First-principles data

PET-MAD-S 1.6 (machine-learned potential) gives MgGeN₂ (space group P3m1) ((0001) biaxial strain, ε = +0.5%) (remark: without LO-TO splitting) a maximum zone-center phonon frequency (no LO-TO splitting) of 845 cm-1.
PBEsol gives GeSnO₄ (space group P6₃mc) (using the GeTiO₄ cell parameters) (remark: without LO-TO splitting) a maximum zone-center phonon frequency (no LO-TO splitting) of 1169 cm-1.